Simulation summary

Al3Lu (Pm-3m), Lu vacancy next to a C interstitial by r2SCAN + defect scattering theory (remark: not checked against measurements) → residual resistivity in the dilute limit 21.9 μΩ cm per at.%